When Y4S4TeSe (C2/m) is calculated with PET-MAD-S 1.6 (machine-learned potential), the V/N is 29.1 Å^3/atom. When VLi2NaO4 (I-42m, no. 121) is calculated with DFT-r2SCAN, the formation energy per atom is -2.48 eV per atom. We ran DFT-HSE06 on AlSb (strained +0.75% in shear between [110] and [001]) and found that its average distance from each atom to its closest neighbor is 2.667 angstrom, its shortest Al nearest-neighbour distance is 2.667 angstrom and its longest Al bond length in the first coordination shell is 2.675 angstrom. We ran DFT-r2SCAN on Ba2N2F (C2/c, no. 15) (biaxial ε∥ = +2%, (001) plane) (remark: without LO-TO splitting) and found that its highest Γ-point phonon frequency is 1302 cm⁻¹. When K3Cs5S2Se2 (Cm, no. 8) is calculated with PET-OMAD-S (machine-learned potential), the V/N is 41.5 Å^3/atom. When Pd2ZrLaGe2 (P-3m1, no. 164) is calculated with SevenNet-0 (machine-learned potential), the V/N is 20.5 Å^3/atom. We ran DFT-PBEsol on Al2ScN3 (I-4m2, no. 119) and found that its elastic tensor component C33 is 244.1 GPa, its elastic tensor component C44 is 79.55 GPa, its Poisson's ratio (Voigt–Reuss–Hill average) is 0.327, its longitudinal sound velocity vl (polycrystalline) is 9.020 km s⁻¹, its transverse sound velocity vt of the polycrystalline aggregate is 4.576 km s⁻¹ and its Debye temperature ΘD from the average sound velocity is 673.6 K. When NbTiSc2Ge2 (P-4m2, no. 115) is calculated with DFT-PBEsol, the V/N is 18.2 Å^3/atom. We ran DFT-PBEsol on MgGdCu2 (Fm-3m) (remark: without LO-TO splitting) and found that its highest Γ-point phonon frequency is 227 cm⁻¹. We ran DFT-PBEsol on Ge3Se4O2 (P1, no. 1) and found that its computed lowest direct bandgap is 1.500 eV. We ran HSE06+BSE on ZnMg3O4 (Cmmm, no. 65) and found that its refractive index at λ = 589 nm from the Bethe–Salpeter equation is 1.897. When CuPt2As (Fm-3m, no. 225) is calculated with r2SCAN-L, the density of states within about 0.2 eV of the Fermi energy is 0.662 states/eV per atom and the mean Fermi velocity ⟨vF⟩ is 4.802 10⁵ m/s.